Calculated properties

According to DFT (PBEsol), Fe3InSn2 (Cmmm) (remark: not the ground state) has a volume of 17.1 Å3/atom.

According to DFT (LDA), a thin (001)-oriented layer of RhSb (ca. 10 Å thick, outermost antimony exchanged for bismuth) has a calculated energy gap of 0.00 eV.